The P interstitial in 3C-SiC (charge +5, no free-carrier scattering, 1e20 defects/cm³) was studied in r2SCAN + T-matrix and Boltzmann transport (remark: this method missed its lab check on dopants that give free carriers; the defect's scattering is probably a little low; may not be converged in the phonon mesh), where its phonon thermal conductivity degradation (T = 300 K) equals 48 % and its defect contribution to the thermal resistivity at 300 K equals 1.9 m K/kW.